Cd4 Se5 Sn1 (space group I4/mmm), +2% uniaxial strain parallel to [110]
functional: r2SCAN
calculated band gap: 0.00 eV

samarium oxybromide (SmOBr) (space group P4/nmm)
functional: HSE06
remark: doubtful: it relaxed to a cell whose proportions differ from the given one's by over 8%
calculated band gap: 3.30 eV

BaMg2S3 (space group P-3m1)
functional: GLLB-SC
calculated band gap: 3.43 eV

copper germanium telluride (Cu2GeTe3) (space group Imm2), under uniaxial strain of -2.25% in the [001] direction, other dimensions fixed
functional: HSE06
calculated band gap: 0.00 eV

Al1 Br8 In1 Y2 (space group P-1), in the Y2AlInI8 lattice
functional: DSH
calculated band gap: 4.23 eV

NbFe2In (space group Fm-3m), +2% biaxial strain in the (110) plane, other dimensions held
functional: r2SCAN
calculated band gap: 0.20 eV

Mg2 S3 Se1 Zn2 (space group P3m1), under uniaxial strain of +2% in the [11-20] direction, other dimensions fixed
functional: PBEsol
calculated band gap: 1.71 eV

O7 Sn2 Sr3 (space group Cmmm)
functional: HSE06
calculated band gap: 3.61 eV

Al3 P2 Sb1 (space group P3m1), -1.6% uniaxial strain parallel to [11-20]
functional: HSE06
calculated band gap: 0.64 eV

MgBi4O8 (space group P-1), +2% biaxial strain in the (001) plane
functional: PBEsol
calculated band gap: 0.57 eV

tin disulfide (SnS2) (space group Fd-3m)
functional: DD-r²SCANH
calculated band gap: 2.51 eV
observed: SnS2 (CdI2 type, P-3m1): band gap 2.21 eV (indirect, optical absorption)

potassium hexafluoroarsenate (KAsF6) (space group R-3), +1.5% uniaxial strain parallel to [0001]
functional: LDA
calculated band gap: 4.74 eV

Mo1 Pt1 (space group P4/mmm)
functional: r²SCAN+SOC
calculated band gap: 0.00 eV

Ga3 In1 P2 Sb2 (space group R3m), shear strain of +3% between the [11-20] and [1-100] directions
functional: rev-vdW-DF2
calculated band gap: 0.00 eV

Pd1 Pt3 Se4 (space group C2/m)
functional: optB88-vdW
calculated band gap: 0.00 eV

Zr6AlGa2C3 (space group C2/m)
functional: HSE06
calculated band gap: 0.00 eV